{"formula": "orthorhombic Cu1 Nd1 Ni4", "sg": "Cmmm", "xc": "GGA-PBEsol", "density of states N(E) averaged over approximately E_F ± 0.2 eV [states/eV per atom]": 2.059, "spin polarisation in the vicinity of the Fermi level [%]": 71.51, "largest single-site spin moment (m_max) [μB]": 2.911}
{"formula": "tetragonal Mo1 Pt4", "sg": "I4/mmm", "xc": "vdW-DF-cx", "density of states N(E) averaged over approximately E_F ± 0.2 eV [states/eV per atom]": 1.013}
{"formula": "Cd2Pt6Si", "sg": "C2/m", "xc": "r²SCAN", "remark": "doubtful", "density of states N(E) averaged over approximately E_F ± 0.2 eV [states/eV per atom]": 0.413}
{"formula": "orthorhombic Au1 Ni1 Sn8", "sg": "C222", "case": "-2% (001) biaxial strain", "xc": "r²SCAN", "density of states N(E) averaged over approximately E_F ± 0.2 eV [states/eV per atom]": 0.367, "average in-plane stress (σ_xx + σ_yy)/2 (tensile > 0) [GPa]": -3.148}
{"formula": "monoclinic B1 C1 Hf6 Si2", "sg": "C2/m", "xc": "SCAN", "density of states N(E) averaged over approximately E_F ± 0.2 eV [states/eV per atom]": 0.503}
{"formula": "Y3CoAl3Si2", "sg": "P-62m", "case": "+3% shear strain between [0001] and [1-100]", "xc": "HSE", "density of states N(E) averaged over approximately E_F ± 0.2 eV [states/eV per atom]": 0.188, "strain energy [meV atom⁻¹]": 5.709, "τ_shear [GPa]": 3.267}
{"formula": "Pt6AgAu", "sg": "P4/mmm", "case": "+1.5% biaxial strain in the (001) plane", "xc": "r²SCAN", "density of states N(E) averaged over approximately E_F ± 0.2 eV [states/eV per atom]": 0.874, "average in-plane stress (σ_xx + σ_yy)/2 (tensile > 0) [GPa]": 2.744}
{"formula": "tetragonal Ca1 N1 Ni1", "sg": "P4/mmm", "xc": "LDA", "density of states N(E) averaged over approximately E_F ± 0.2 eV [states/eV per atom]": 0.489, "mean carrier speed at the Fermi energy [10⁵ m/s]": 4.653}
{"formula": "monoclinic C1 N2 Sc6", "sg": "C2/m", "xc": "LAK", "density of states N(E) averaged over approximately E_F ± 0.2 eV [states/eV per atom]": 0.572}
{"formula": "monoclinic ordered Sn0.6Ge0.4", "sg": "Cm", "xc": "revTPSS", "density of states N(E) averaged over approximately E_F ± 0.2 eV [states/eV per atom]": 0.429}
{"formula": "orthorhombic Cr5 Hf3", "sg": "Cmmm", "xc": "GGA-PBEsol", "remark": "doubtful", "density of states N(E) averaged over approximately E_F ± 0.2 eV [states/eV per atom]": 1.060, "spin polarisation in the vicinity of the Fermi level [%]": -47.84, "largest single-site spin moment (m_max) [μB]": 1.772}
{"formula": "trigonal Bi2 In4 N1 P1", "sg": "P3m1", "xc": "GGA-PBEsol", "density of states N(E) averaged over approximately E_F ± 0.2 eV [states/eV per atom]": 0.406}
{"formula": "monoclinic B8 Fe1 Mn1", "sg": "P2/m", "xc": "WC", "density of states N(E) averaged over approximately E_F ± 0.2 eV [states/eV per atom]": 0.199, "spin polarisation in the vicinity of the Fermi level [%]": -11.11, "largest single-site spin moment (m_max) [μB]": 0.518}
{"formula": "cubic Mn1 Pd1 Pt1 Sn1", "sg": "F-43m", "case": "external pressure of 4 GPa", "xc": "r²SCAN", "density of states N(E) averaged over approximately E_F ± 0.2 eV [states/eV per atom]": 0.368, "mean carrier speed at the Fermi energy [10⁵ m/s]": 8.329, "spin polarisation in the vicinity of the Fermi level [%]": -9.53, "largest single-site spin moment (m_max) [μB]": 4.067}
{"formula": "tetragonal Ga1 Ni5 Se2", "sg": "I4/mmm", "case": "-3% (001) biaxial strain", "xc": "HSE", "density of states N(E) averaged over approximately E_F ± 0.2 eV [states/eV per atom]": 0.253}
{"formula": "orthorhombic Cu1 P1 Pt1 Te2", "sg": "Cmc2_1", "case": "(100) plane strained biaxially by +2%, remaining dimensions unchanged", "xc": "r²SCAN", "density of states N(E) averaged over approximately E_F ± 0.2 eV [states/eV per atom]": 0.245, "strain energy [meV atom⁻¹]": 11.13, "average in-plane stress (σ_xx + σ_yy)/2 (tensile > 0) [GPa]": 3.982}